DFT results

When brittle cleavage along a (111) sheet of Ca solutes occupying Cu lattice sites in copper (Cu) (No. 225) (4.52 Ca atoms/nm² (1 per 4 primitive surface cells), charge-neutral supercell, cleaved between atomic layers 2.06 Å apart) is calculated with r2SCAN+rVV10 on r2SCAN geometries (remark: the same calculation in r2SCAN missed its lab check), the change in the relaxed work of separation per Ca atom (its segregation energy from the crystal to the new surface, negative if it embrittles) is -2.84 eV and the relative change in the relaxed work of separation (from the pure crystal's) is -55.2 %.